Computed values

## interstitial C solute at the asymmetric Σ17 grain boundary in fluorite-phase CoSi₂ with boundary planes (1 5̄ 5) and (7̄ 1̄ 1) and misorientation angle 61.9°, MLIP stability rank 14/107 (rank 1 most stable), solute coverage 0.99 atoms/nm²
r²SCAN results
remark: not checked against measurements
solute segregation energy with respect to its preferred site in bulk CoSi₂ (negative = favourable): -0.42 eV